Formula; Space group; Case; Theory; Remark; Result
AlBaFO4Sr2; I4/mcm; -2.4% (110) biaxial strain; DFT-PBEsol; -; me* 1.23 m0
Fe2Ni4PdPt; P4/mmm; -; DFT (LDA); -; E_form -0.07 eV atom⁻¹
Ir4PdV5; P4/mmm; -; PET-MAD-S 1.6 (machine-learned potential); -; "GH 90.62 GPa; isotropic Young's modulus in the Voigt–Reuss–Hill (VRH) scheme 240.5 GPa; C11 369.2 GPa; C12 120.4 GPa; C13 197.4 GPa; C33 316.7 GPa"
Pd3Ni2; C2/c; spins alternating (001) planes; DFT-HSE06; doubtful: it includes the strain energy of another functional's geometry; total energy minus that of the run with ferromagnetic starting moments 33.37 meV per Ni atom